Crystal	Case	Theory	Remark	Result
gaseous Cu(nacnac)(PH3)	name: (N,N'-dimethyl-2,4-pentanediiminato)(phosphine)copper	G0W0@ωB97X-D3(BJ)//ωB97X-D3(BJ)	not checked against measurements	binding energy of occupied level 25 counted down from the HOMO, degenerate levels counted once 21.5 eV; binding energy of occupied level 26 counted down from the HOMO, degenerate levels counted once 21.6 eV; binding energy of occupied level 27 counted down from the HOMO, degenerate levels counted once 22.1 eV; binding energy of occupied level 28 counted down from the HOMO, degenerate levels counted once 23.1 eV; binding energy of occupied level 29 counted down from the HOMO, degenerate levels counted once 23.7 eV; binding energy of occupied level 30 counted down from the HOMO, degenerate levels counted once 27.3 eV
gaseous Ni(MeCp)F	name: fluoro(methylcyclopentadienyl)nickel	G0W0@ωB97X-D3(BJ)//ωB97X-D3(BJ)	not checked against measurements	binding energy of occupied level 25 counted down from the HOMO, degenerate levels counted once 18.4 eV; binding energy of occupied level 26 counted down from the HOMO, degenerate levels counted once 18.7 eV; binding energy of occupied level 27 counted down from the HOMO, degenerate levels counted once 22.0 eV; binding energy of occupied level 28 counted down from the HOMO, degenerate levels counted once 23.1 eV; binding energy of occupied level 29 counted down from the HOMO, degenerate levels counted once 24.4 eV; binding energy of occupied level 30 counted down from the HOMO, degenerate levels counted once 27.8 eV
gaseous Ti(C5Me5)(OMe)3	name: trimethoxo(pentamethylcyclopentadienyl)titanium	G0W0@ωB97X-D3(BJ)//ωB97X-D3(BJ)	not checked against measurements	binding energy of occupied level 25 counted down from the HOMO, degenerate levels counted once 22.8 eV; binding energy of occupied level 26 counted down from the HOMO, degenerate levels counted once 24.3 eV; binding energy of occupied level 27 counted down from the HOMO, degenerate levels counted once 26.9 eV; binding energy of occupied level 28 counted down from the HOMO, degenerate levels counted once 29.2 eV; binding energy of occupied level 29 counted down from the HOMO, degenerate levels counted once 29.7 eV
gaseous Ni(MeCp)H	name: hydrido(methylcyclopentadienyl)nickel	G0W0@ωB97X-D3(BJ)//ωB97X-D3(BJ)	not checked against measurements	binding energy of occupied level 25 counted down from the HOMO, degenerate levels counted once 18.0 eV; binding energy of occupied level 26 counted down from the HOMO, degenerate levels counted once 18.4 eV; binding energy of occupied level 27 counted down from the HOMO, degenerate levels counted once 21.7 eV; binding energy of occupied level 28 counted down from the HOMO, degenerate levels counted once 22.7 eV; binding energy of occupied level 29 counted down from the HOMO, degenerate levels counted once 24.1 eV; binding energy of occupied level 30 counted down from the HOMO, degenerate levels counted once 27.4 eV